At the r²SCAN level, CaInGa (P63mc) shows an interband ε2 (3 eV) of 16 and an interband ε2 (5 eV) of 4.2.

At the r²SCAN level, Ru2ZnB (Cmcm) shows an energy of formation of -0.22 eV per atom.